| formula | symmetry | case | theory | remark | log10 of the diffusion coefficient in m²/s at 100 °C | log10 of the diffusion coefficient in m²/s at 400 °C | log10 of the diffusion coefficient in m²/s at 800 °C | activation energy for diffusion from the Arrhenius slope at 400 °C [eV] | log₁₀[D₀/(m² s⁻¹)] at 400 °C |
|---|---|---|---|---|---|---|---|---|---|
| Pd | Fm-3m | He migration by the interstitial mechanism | PBEsol + harmonic transition-state theory on rescaled r²SCAN geometries and vibrations | not checked against measurements; run without spin, though r2SCAN would give the crystal moments; rough, as the barrier is comparable to kT; most of the impurity would be trapped at vacancies, so a measured diffusivity would be lower | -8.1 | -8.0 | -8.0 | 0.00 | -8.0 |
| IrO2 | P4_2/mnm | B_i diffusion, fastest direction: [001] | PBEsol + harmonic transition-state theory on rescaled r²SCAN geometries and vibrations | not checked against measurements; most of the impurity would be trapped at vacancies, so a measured diffusivity would be lower | -25.9 | -17.1 | -12.9 | 1.47 | -6.0 |
| Ti3SiC2 | P6_3/mmc | H_i diffusion, [001] direction, where diffusion is slowest, tunnelling not included | r²SCAN+rVV10 + harmonic transition-state theory on rescaled r²SCAN geometries and vibrations | not checked against measurements | -24.5 | -16.0 | -12.3 | 1.38 | -5.7 |